DFT (r2SCAN) run on monoclinic Cd3InCr8AsSe3S12 (Pm), (010) face (remark: may be polar) finished: surface energy = 0.8 J/m2
DFT (r2SCAN) run on monoclinic B2N2Se (P21), (001) face finished: surface energy = 0.0 J/m2
r2SCAN+rVV10 run on CoO2H (Pbcn), (120) surface, no spin (remark: may be polar) finished: surface energy = 2.0 J/m2
DFT (r2SCAN) run on MoRe7Fe4 (R3m), (01-12) surface finished: surface energy = 3.0 J/m2
r2SCAN+rVV10 run on cubic LiCdIn3Bi4 (P-43m), (221) face finished: surface energy = 0.5 J/m2
DFT (r2SCAN) run on tetragonal Ba2Co3O6(O2) (I-42m), (001) face finished: surface energy = 0.6 J/m2
DFT (r2SCAN) run on orthorhombic monostrontium ruthenate (Pnma), (001) face finished: surface energy = 1.4 J/m2
DFT (r2SCAN) run on trigonal NaFe4N4 (P-3m1), (01-11) face finished: surface energy = 1.4 J/m2